1. orthorhombic tungsten monoboride: TM electronic DOS in a window of about ±0.2 eV centered on the Fermi energy 0.396 states/eV per atom, mean Fermi speed 6.678 10⁵ m/s